## PbZnS2 [I-42d]
DFT-HSE06 results
remark: doubtful: it relaxed to a cell whose proportions differ from the given one's by over 8%
calculated band gap: 1.94 eV